First-principles data

formula  space group  case  method  remark  substitution energy [eV]
Ti2Sn3Se10  #2  tellurium on the selenium site (Te_Se) (site 2 of 5), 1 of 20 replaced  LDA  doubtful: it includes the strain energy of another functional's geometry  0.46
YAgIn5  #123  zinc on the indium site (Zn_In) (12-fold site), 1 of 20 replaced  PET-MAD-S 1.6 (machine-learned potential)  -  0.18
Sc5GaN6  Pmmm  C substituting for N (site 2 of 4), 1 in 24  PBEsol  -  3.69
Ba2CuZnO4  #123  lithium on the copper site (Li_Cu), 1 of 4 replaced  LDA  doubtful: it includes the strain energy of another functional's geometry  -2.27
TiMo3N4  #194  oxygen on the nitrogen site (O_N) (next to 6 Mo), 1 of 16 replaced  LDA  doubtful: it includes the strain energy of another functional's geometry  -0.70
pentatantalum trisilicide  #69  zinc on the silicon site (Zn_Si) (9-fold site), 1 of 12 replaced  PBEsol  doubtful  1.27
Ac3O4I  #123  tellurium on the iodine site (Te_I), 1 of 4 replaced  r2SCAN+D3(BJ)-ATM  -  2.38
stannite-type Cu2CdSnTe4  -  gallium on the cadmium site (Ga_Cd), 1 of 4 replaced  PBEsol  doubtful  0.35
SnTe2  P63mc  Bi substituting for Sn, 1 in 8  optB86b-vdW  doubtful: it includes the strain energy of another functional's geometry  0.10
WMoRuNi  #25  iron on the molybdenum site (Fe_Mo), 1 of 8 replaced  r2SCAN+rVV10  -  0.68
Ni2AuIn2  #156  cadmium on the gold site (Cd_Au) (6-fold site), 1 of 6 replaced  r2SCAN+SOC  -  -0.14
ramsdellite-type titania  -  cerium on the titanium site (Ce_Ti), 1 of 8 replaced  LDA  doubtful: it includes the strain energy of another functional's geometry  0.40